hybrid DFT (HSE06) run on rhombohedral MnCN₂ (space group R3̄m), (011̄2) surface, outermost layer N, subsurface MnC, from the bulk band edges finished: E_vac − E_VBM = 5.3 eV
r²SCAN+rVV10 run on monoclinic SnSiS₃ (space group P2₁/c), (110) surface, outermost layer Sn, subsurface 3 S, from the bulk band edges finished: E_vac − E_VBM = 5.8 eV
DFT (r2SCAN) run on orthorhombic SrMgF₄ (space group Cmc2₁), (110) surface, outermost layer F, subsurface Sr, from the bulk band edges finished: E_vac − E_VBM = 7.9 eV
hybrid DFT (HSE06) run on cubic ordered GaAs₀.₇₅P₀.₂₅ (space group P4̄3m), (100) surface, outermost layer half a layer of Ga, subsurface 2 As, from the bulk band edges finished: E_vac − E_VBM = 5.0 eV
DFT (r2SCAN) run on orthorhombic Nd₃ReO₇ (space group Cmcm), (001) surface, outermost layer half a layer of NdRe, subsurface 2 O, from the bulk band edges (remark: 4f levels left out) finished: E_vac − E_VBM = 3.7 eV
hybrid DFT (HSE06) run on tetragonal Y₂VO₄(PO₄) (space group I4̄m2), (100) surface, outermost layer O, subsurface O and Y₂VO₄P, from the bulk band edges finished: E_vac − E_VBM = 8.7 eV
hybrid DFT (HSE06) run on Ba3Cr2MoO9 (space group P63/mmc), (10-12) surface, ending in half a plane of Ba over BaO2, from the bulk band edges finished: E_vac − E_VBM = 4.1 eV
hybrid DFT (HSE06) run on Sc3GaO6 (space group R-3), (14-50) surface, ending in O over Sc3O5, from the bulk band edges finished: E_vac − E_VBM = 7.0 eV